Simulation summary

[r2SCAN+U] V₀.₇₅Cr₀.₂₅O₂ (space group Pmma, #51), random-alloy phase: average nearest-neighbor distance d(V–O) = 1.93 Å, average nearest-neighbor distance d(Cr–O) = 1.97 Å
[r2SCAN+rVV10] Bi2Te2.667Se0.333 (space group R-3m), random alloy: average nearest-neighbor distance d(Bi–Te) = 3.15 Å, average nearest-neighbor distance d(Bi–Se) = 3.03 Å
[DFT (r2SCAN)] Cu₂V₁.₅As₀.₅O₇ (space group C2/c, #15), random-alloy phase: average nearest-neighbor distance d(V–O) = 1.72 Å, average nearest-neighbor distance d(As–O) = 1.69 Å
[DFT (r2SCAN)] Lu2Ru1.25Sn0.75O7 (space group Fd-3m), random alloy: average nearest-neighbor distance d(Ru–O) = 1.99 Å, average nearest-neighbor distance d(Sn–O) = 2.04 Å
[r2SCAN+rVV10] Ga₀.₆₃₃Mn₀.₃₆₇Sb (space group F4̄3m, #216), random-alloy phase: average nearest-neighbor distance d(Ga–Sb) = 2.65 Å, average nearest-neighbor distance d(Mn–Sb) = 2.67 Å
[r2SCAN+U] Ca₂Ni₀.₅Co₀.₅WO₆ (space group P2₁/c, #14), random-alloy phase: average nearest-neighbor distance d(Ni–O) = 2.08 Å, average nearest-neighbor distance d(Co–O) = 2.09 Å
[DFT (r2SCAN)] (Al₀.₆₂₅Co₀.₃₇₅)₂O₃ (space group R3̄c, #167), random-alloy phase: average nearest-neighbor distance d(Al–O) = 1.91 Å, average nearest-neighbor distance d(Co–O) = 1.91 Å
[r2SCAN+U] LuNi₀.₇₅Co₀.₂₅O₃ (space group Pnma, #62), random-alloy phase: average nearest-neighbor distance d(Ni–O) = 1.96 Å, average nearest-neighbor distance d(Co–O) = 1.93 Å